Calculated properties

PET-OMat-S (machine-learned potential) gives MnFeCo3Pt3 (R-3m) an elastic constant C44 of 76.70 GPa.
PET-OMat-S (machine-learned potential) predicts that FeBi₂AlO₆ (R3, No. 146) has an elastic constant C44 of 47.72 GPa, a Poisson's ratio (Hill average) of 0.292, a longitudinal speed of sound in a polycrystal of 4.825 km/s, a transverse speed of sound in a polycrystal of 2.614 km/s and an elastic Debye temperature of 377.8 K.